First-principles data

Mo1 Rh6 V1 (P4/mmm)
functional: DFT (r2SCAN)
real part of the dielectric constant at a wavelength of 633 nm: -6.2
imaginary relative permittivity (2nk) at 633 nm: 68

Sr3YMg4 (P4/mmm)
functional: DFT (r2SCAN)
worst-axis ρ0λ: 25.0 ×10⁻¹⁶ Ω m²
transport spin polarization Pt: -11 %

C1 Ca1 Ni3 Zn1 (P6/mmm)
functional: DFT (r2SCAN)
C11: 220 GPa
C12: 114 GPa
C13: 66.1 GPa
C33: 299 GPa
C44: 55.2 GPa

Ce1 K4 Pu3 S8 (R-3m)
functional: r²SCAN+rVV10
magnetic moment per atom: 1.00 μB per atom

Rh1 Te4 Y5 (I4/mmm)
functional: r²SCAN+rVV10
volume per atom: 27.9 Å³ per atom

Cs1 Cu1 Rb4 Sb2 (R-3m)
functional: r²SCAN+rVV10
calculated min. direct gap: 1.63 eV
calculated fundamental gap including spin–orbit effects: 1.23 eV

B2 Hf2 In1 (Cmmm)
functional: DFT (r2SCAN)
real part of the dielectric constant at a wavelength of 633 nm: 10
imaginary relative permittivity (2nk) at 633 nm: 20

Bi2 Cd1 Np1 O8 (Cmmm)
functional: DFT (r2SCAN)
worst-axis ρ0λ: 196 ×10⁻¹⁶ Ω m²
transport spin polarization Pt: -22 %

Mn2 Np1 Si2 (I4/mmm)
functional: DFT (r2SCAN)
absolute value of the spin moment μS at the Np site (SOC included): 3.48 μB
absolute value of the spin moment μS at the Mn site (SOC included): 3.30 μB

C14H14Cl2Zr (C2/c)
functional: DFT (r2SCAN)
electronic band gap at the r2SCAN level without SOC: 2.57 eV

La3 O14 Pr1 Zr4 (R-3m)
functional: DFT (r2SCAN)
average partial charge on lanthanum by Bader partitioning: 2.17 e
average partial charge on praseodymium by Bader partitioning: 2.25 e
average partial charge on zirconium by Bader partitioning: 2.68 e
average partial charge on oxygen by Bader partitioning: -1.39 e

KLiThSe3 (Cmcm)
functional: r²SCAN+rVV10 shifted to the HSE06 gap
photon energy at which the direct absorption coefficient reaches 1 μm⁻¹: 3.45 eV
calculated absorption onset energy minus bandgap: 0.33 eV
photon energy at which the direct absorption coefficient reaches 10 μm⁻¹: 3.64 eV
direct absorption coefficient at 589 nm: 0.00 per μm
ideal PCE at 0.5 μm absorber thickness (direct transitions only): 1.3 %